Computed values

Zn3Au5Ag in P63/mcm, hexagonal
functional: r²SCAN
reflectance at 450 nm: 60 %
reflectance at 550 nm: 75 %
reflectance at 633 nm: 83 %
reflectance at 650 nm: 84 %

SnBa3N in P63/mmc, hexagonal
functional: r2SCAN+rVV10
reflectance at 450 nm: 29 %
reflectance at 550 nm: 31 %
reflectance at 633 nm: 34 %
reflectance at 650 nm: 33 %

Zn2Ag3Ba in Cmcm, orthorhombic
functional: r²SCAN
reflectance at 450 nm: 63 %
reflectance at 550 nm: 69 %
reflectance at 633 nm: 70 %
reflectance at 650 nm: 71 %

ZnAgLaGe2 in I-4m2, tetragonal
functional: r²SCAN
reflectance at 450 nm: 53 %
reflectance at 550 nm: 50 %
reflectance at 633 nm: 48 %
reflectance at 650 nm: 49 %

Au3Ag2 in C2/m, monoclinic
functional: r²SCAN
reflectance at 450 nm: 40 %
reflectance at 550 nm: 84 %
reflectance at 633 nm: 93 %
reflectance at 650 nm: 93 %

Al5Au3Y2 in Ibam, orthorhombic
functional: r²SCAN
reflectance at 450 nm: 49 %
reflectance at 550 nm: 47 %
reflectance at 633 nm: 49 %
reflectance at 650 nm: 49 %

PtPd2Y3 in P21/m, monoclinic
functional: r²SCAN
reflectance at 450 nm: 45 %
reflectance at 550 nm: 48 %
reflectance at 633 nm: 50 %
reflectance at 650 nm: 50 %

GdPt4In in F-43m
functional: r²SCAN
reflectance at 450 nm: 56 %
reflectance at 550 nm: 60 %
reflectance at 633 nm: 55 %
reflectance at 650 nm: 55 %

Pt6Y5 in Cmmm, orthorhombic
functional: r²SCAN
reflectance at 450 nm: 50 %
reflectance at 550 nm: 49 %
reflectance at 633 nm: 42 %
reflectance at 650 nm: 42 %

BaMg3Ag2 in C2/m
functional: r²SCAN
reflectance at 450 nm: 69 %
reflectance at 550 nm: 70 %
reflectance at 633 nm: 77 %
reflectance at 650 nm: 78 %

AuSbO3 in C2/m, monoclinic
functional: r²SCAN
reflectance at 450 nm: 17 %
reflectance at 550 nm: 15 %
reflectance at 633 nm: 15 %
reflectance at 650 nm: 14 %

Ni6La6P17 in I-43m, cubic
functional: r²SCAN
reflectance at 450 nm: 44 %
reflectance at 550 nm: 50 %
reflectance at 633 nm: 46 %
reflectance at 650 nm: 45 %